Calculated properties

AlN(0001) with NH2 on three in four of the top Al atoms and NH3 on the rest, one impact of a neutral 25 eV Ar atom, polar angle 0°, aim 0.1 Å from highest Al, trajectory clearing an H at 0.6 Å above the top by 0.75 Å and an H at 0.5 Å above the top by 0.90 Å, T_slab = 0 K | r2SCAN molecular dynamics (remark: the total energy wasn't well conserved; one trajectory, not a mean) | largest recoil energy imparted to any one nitrogen atom of the target: 4.18 eV | largest recoil energy imparted to any one aluminum atom of the target: 9.06 eV | largest recoil energy imparted to any one hydrogen atom of the target: 1.81 eV